tetragonal Zn₂SnGeP₄ (I4̄) by HSE06+D3 => volume 20.6 Å³/atom
AgCu2VSe4 (P-42m) by r²SCAN => volume 23.9 Å³/atom